Calculated properties

Compound, System, Method, Remark, Minimum recoil kinetic energy needed to escape the surface [eV], Threshold recoil energy / frozen-atom removal energy
"monolayer of MoS2, then modified (S replaced by 2 O: 5.7 per nm²)", "recoil ejection of SO3 from the surface, kick along the outward normal to the group SO3 as a whole with ligands that it shared with its neighbours, which has 1 S-O and 1 O-Mo bonds to the surface and whose S lies 0.71 Å below the highest atom, 1.40 nm² cell at 0 K", r2SCAN molecular dynamics, "not checked against measurements; may be off, as the trajectory didn't conserve energy well; the threshold for a recoil of one of its atoms alone could be quite different", 1.90, 0.58